First-principles data

Calculations on CaFeNiSi2 (I-4m2) (-3% biaxial strain in the (001) plane) with DFT-r2SCAN yield a D(E) averaged from about 0.2 eV below to about 0.2 eV above E_F of 0.382 states/eV per atom, an E_strain of 23.65 meV/atom and an average in-plane stress (tensile positive) of -8.536 GPa.
Calculations on CoNi3Ge2 (P4mm) (+0.8% biaxial strain in the (001) plane) with WC yield a D(E) averaged from about 0.2 eV below to about 0.2 eV above E_F of 0.697 states/eV per atom.
Calculations on HfCoGa2 (Cmcm) with DFT-r2SCAN yield a D(E) averaged from about 0.2 eV below to about 0.2 eV above E_F of 0.417 states/eV per atom.
Calculations on RuNi5Cu2 (P-6m2) with DFT-PBEsol yield a D(E) averaged from about 0.2 eV below to about 0.2 eV above E_F of 1.619 states/eV per atom and a spin polarization near the Fermi level of -64.28 %.
Calculations on AuSnSb (F-43m) with DFT-r2SCAN yield a D(E) averaged from about 0.2 eV below to about 0.2 eV above E_F of 0.334 states/eV per atom, a ⟨v_F⟩ of 6.220 10⁵ m/s, an arithmetic mean of the Voigt and Reuss shear moduli of 9.50 GPa, an aggregate Young's modulus Y (VRH) of 27.33 GPa, a ν_VRH of 0.438 and a polycrystalline longitudinal elastic wave velocity v_l of 3.054 km/s.
With DFT-r2SCAN, we obtain for L12 VCo3 a D(E) averaged from about 0.2 eV below to about 0.2 eV above E_F of 0.660 states/eV per atom and a ⟨v_F⟩ of 3.098 10⁵ m/s.
Calculations on AlGeTe3 (P21/m) (on the lattice of InGeTe3) with DFT-PBEsol yield a D(E) averaged from about 0.2 eV below to about 0.2 eV above E_F of 0.397 states/eV per atom.
With r2SCAN-L, we obtain for Nb3CrC3 (R3m) (-0.75% biaxial strain in the (0001) plane) a D(E) averaged from about 0.2 eV below to about 0.2 eV above E_F of 0.291 states/eV per atom.
With DFT-PBEsol, we obtain for Sr2NiCuAs2 (P-6m2) a D(E) averaged from about 0.2 eV below to about 0.2 eV above E_F of 0.465 states/eV per atom.
With DFT (LDA), we obtain for Mg5Pd4Ni (P4/mmm) (remark: doubtful) a D(E) averaged from about 0.2 eV below to about 0.2 eV above E_F of 0.340 states/eV per atom.
With TASK, we obtain for NbS2 (P42/mnm) a D(E) averaged from about 0.2 eV below to about 0.2 eV above E_F of 0.471 states/eV per atom.
Calculations on BaMgZn2 (R3m) with DFT (LDA) yield a D(E) averaged from about 0.2 eV below to about 0.2 eV above E_F of 0.715 states/eV per atom and a ⟨v_F⟩ of 4.000 10⁵ m/s.
With DFT (LDA), we obtain for AgSn2Sb (R-3m) (-1.5% biaxial strain in the (0001) plane) a D(E) averaged from about 0.2 eV below to about 0.2 eV above E_F of 0.434 states/eV per atom, a ⟨v_F⟩ of 9.412 10⁵ m/s, an E_strain of 1.537 meV/atom and an average in-plane stress (tensile positive) of -0.606 GPa.
With rVV10, we obtain for TiPt2S2Se4 (P3m1) (at 0.5 GPa) a D(E) averaged from about 0.2 eV below to about 0.2 eV above E_F of 0.322 states/eV per atom.
With DFT-PBEsol, we obtain for Ir2Co3Ag (P3m1) a D(E) averaged from about 0.2 eV below to about 0.2 eV above E_F of 1.142 states/eV per atom, a spin polarization near the Fermi level of -9.82 % and a maximum local spin moment of 1.760 Bohr magnetons.
With DFT-HSE06, we obtain for V5Al2C3 (R-3m) a D(E) averaged from about 0.2 eV below to about 0.2 eV above E_F of 0.371 states/eV per atom.